DFT results

Compound & Space group & System & Method & Electron effective mass m* [m_e] & measured \\
\hline
B2PSb & P-4m2 & at 8 GPa & rSCAN & 0.31 & - \\
GeC & R-3m & +2.4% uniaxial strain along [0001], other dimensions held & GFN1-xTB (tight binding) & 0.13 & - \\
Y2InN3 & P-3m1 & on the lattice of Sc2InN3 & DFT-PBE & 0.39 & - \\
ScInAlN3 & P3m1 & - & DFT-PBE & 0.52 & - \\
ScCuS2 & P3m1 & +0.8% uniaxial strain along [0001] & rev-vdW-DF2 & 0.73 & - \\
MgGeN2 & I-42d & - & DFT-PBEsol & 0.23 & - \\
wurtzite CdS & - & at 6 GPa & DFT-PBE & 0.14 & CdS (P63mc) at ambient pressure: electron mass 0.2 m_e (at Γ) \\
K2Te & Fm-3m & +2% uniaxial strain along [001], other dimensions held & SCAN & 0.31 & - \\
Mg2SiO4 & Fd-3m & +2.4% uniaxial strain along [001] & DFT-PBEsol & 0.38 & - \\
KLaTe2 & R-3m & - & LAK & 0.59 & - \\
half-Heusler TiNiGe & F-43m & - & DFT-PBE & 0.92 & - \\
BaF2 & Fm-3m & on the lattice of PbF2 & DFT-PBEsol & 0.47 & - \\
GeSiC2 & P-4m2 & -1% uniaxial strain along [001] & GFN1-xTB (tight binding) & 0.38 & - \\
NaSbN2 & R-3m & - & DFT (LDA) & 0.18 & - \\
K4Br3Cl & Pm-3m & - & DFT-PBEsol & 0.39 & - \\
GaBAsSb & R3m & - & DFT-PBEsol & 0.29 & - \\
BN & F-43m & -1% biaxial strain in the (111) plane & DFT-PBEsol & 0.38 & - \\
MgZnO2 & P-6m2 & - & DFT-PBEsol & 0.24 & - \\
B3 BeS & - & - & DFT (r2SCAN) & 0.36 & - \\
Cd2SSe & P-4m2 & - & AM05 & 0.08 & - \\
wurtzite MgTe & - & - & GLLB-SC & 0.21 & - \\
Ga2AlP3 & P3m1 & - & DFT-PBEsol & 0.36 & - \\
antiperovskite K3BrO & - & - & GLLB-SC & 0.48 & - \\
perovskite KMgF3 & Pm-3m & at 3 GPa & DFT (r2SCAN) & 0.51 & - \\